First-principles data

Within HISS, a native N interstitial (N_i) in β-Si3N4 (total spin moment of 0 μB in the -1 charge state and 1 μB in the -2 charge state, with a metastable structure in the -1 charge state) (remark: one charge is never the lowest (negative U); this method missed its lab check) is found to have a double acceptor level (1−/2−) above E_v of 4.93 eV and a double acceptor level (1−/2−) below E_c of 1.69 eV.
Within r2SCAN+rVV10 on r2SCAN geometries, interstitial Zn in amorphous Al2SiO5 (ground-state site in each structural model, averaged over models) (remark: not checked against measurements; a learned potential made the glass) is found to have a transition level (2+/0) above E_v of 2.77 eV.
Within DFT-HSE06, H at an interstitial site (H_i) in ferroelectric orthorhombic HfO2 (lowest-energy configuration for each charge state) (remark: not checked against measurements) is found to have a transition level (1+/1−) above E_v of 4.06 eV, a dε(+1/-1)/dP, referenced to the VBM of 4 meV/GPa and a pressure coefficient of E_C − ε(+1/-1) of 4 meV/GPa.
Within r2SCAN with HSE06 band edges, W on Al's site in ScAl7N8 in Cm (an ordered alloy, on the 2a site with 4 N neighbours at a mean 1.91 Å) (remark: spin-orbit coupling matters here, and is left out; less sure for a partly filled d or f shell; an unsure finite-size correction; the host's gap may be too narrow) is found to have a triple donor level (3+/2+) above E_v of 1.78 eV and a triple donor level (3+/2+) below E_c of 3.57 eV.
Within DD-r2SCAN, Sn on La's site in hexagonal La2O3 in P-3m1 (in its lowest form at each charge) (remark: not checked against measurements) is found to have a transition level (1+/1−) above E_v of 3.49 eV, a dε(+1/-1)/dP, referenced to the VBM of 13 meV/GPa and a pressure coefficient of E_C − ε(+1/-1) of -10 meV/GPa.
Interstitial Cl in Al7BN8 in Cm (an ordered alloy) was studied in G0W0@r2SCAN + r2SCAN relaxation energies (remark: a lower state may be missing; the host's gap may be too narrow; the guest may have taken a host atom's site; not converged with the cell's size; not checked against measurements), where its double donor level (2+/1+) above E_v equals 1.34 eV.
The P-Sb pair (P_Ge–Sb_Si) in zincblende SiGe in F-43m (atomically ordered alloy, global-minimum geometry for each charge state q) was studied in DFT-r2SCAN (remark: not checked against measurements), where its donor level (1+/0) above E_v equals 0.43 eV, its dε(+1/0)/dP, referenced to the VBM equals -5 meV/GPa and its pressure coefficient of E_C − ε(+1/0) equals -12 meV/GPa.
Re substitution at W paired with a neighbouring H adatom, free-standing 2D 2H-WSe2 was studied in rev-vdW-DF2 (remark: the same atoms are lower as another defect; such values missed their lab check), where its acceptor ionization energy (0/1−) equals 1.88 eV, its acceptor level (0/1−) below E_c equals -0.28 eV and its defect level ε(0/-1) with respect to the vacuum level equals -3.43 eV.
Mg on Ga's site in ZnInGaO4 in R3m was studied in DFT-HSE06 (remark: a lower state may be missing; a charge may not be stable; the host's gap may be too narrow; not checked against measurements), where its acceptor ionization energy (0/1−) equals 0.57 eV and its acceptor level (0/1−) below E_c equals 2.47 eV.
Within DFT-r2SCAN, the C-H pair (C_i–H_i) in 4H-SiC in P63mc (lowest-energy configuration for each charge state) (remark: not checked against measurements) is found to have a donor level (1+/0) above E_v of 0.89 eV, a dε(+1/0)/dP, referenced to the VBM of 6 meV/GPa and a pressure coefficient of E_C − ε(+1/0) of -4 meV/GPa.
Within r2SCAN+rVV10 with HSE06 band edges, B at an interstitial site (B_i) in α-GeTe in R3m (remark: a lower state may be missing; spin-orbit coupling matters here, and is left out; this method missed its lab check) is found to have a transition level (0/2−) above E_v of 0.29 eV and a transition level (0/2−) below E_c of 0.43 eV.
Within rev-vdW-DF2, an adatom of O on free-standing puckered monolayer SnSe (remark: a carrier spreads over the cell; the same atoms are lower as another defect; one charge is never the lowest in HSE06 (negative U); such values missed their lab check) is found to have an acceptor ionization energy (0/1−) of 0.72 eV, an acceptor level (0/1−) below E_c of 0.29 eV and a defect level ε(0/-1) with respect to the vacuum level of -3.81 eV.